DFT-PBE predicts that Si3Ge3N8 in Pm (+2.4% biaxial strain in the (001) plane, other dimensions held) (remark: doubtful) has a total energy per atom referenced to zero strain of 18.66 meV/atom.
PET-OMAD-S (machine-learned potential) gives hcp Ru (ε_biax = +1.5% in the (10-10) plane, all other strains zero) a total energy per atom referenced to zero strain of 14.15 meV/atom and a direction-averaged in-plane stress σ_ip (positive for tension) of 11.05 GPa.
SevenNet-0 (machine-learned potential) predicts that WMoO6 in #25 (under biaxial strain of -1.5% in the (001) plane) has a total energy per atom referenced to zero strain of 8.741 meV/atom and a direction-averaged in-plane stress σ_ip (positive for tension) of -6.265 GPa.
GFN1-xTB (tight binding) predicts that wurtzite InP in #186 (under biaxial strain of +1% in the (0001) plane) has a total energy per atom referenced to zero strain of 2.068 meV/atom and a direction-averaged in-plane stress σ_ip (positive for tension) of 1.227 GPa.